First-principles data

When Mo(C6H6)(CO)(g) dissociating to Mo(C6H6)(g) and CO(g) is calculated with r2SCAN-D4//ωB97X-D3(BJ) (remark: not checked against measurements), the dissociation energy at 0 K is 2.42 eV.
When In(O2CH)2(g) dissociating to In(O2CH)(g) and O2CH(g) is calculated with r2SCAN-D4//ωB97X-D3(BJ) (remark: not checked against measurements), the dissociation energy at 0 K is 2.15 eV.
We ran PBE0-D3(BJ)//ωB97X-D3(BJ) on GeCl(OH)(g) dissociating to GeCl(g) and OH(g) (remark: not checked against measurements) and found that its dissociation energy at 0 K is 4.33 eV.
When the gas-phase dissociation SiMe2(nPr) → SiMe(nPr) + CH3 is calculated with r2SCAN-D4//ωB97X-D3(BJ) (remark: not checked against measurements), the dissociation energy at 0 K is 2.78 eV.